Computed values

Pb2ZrNbO6 (space group Fm-3m)
functional: GGA-PBEsol
remark: doubtful: the cell and its end members may not have kept one structure
mixing energy relative to PbNbO3 and PbZrO3 in the Pm-3m structure: 10.44 meV per atom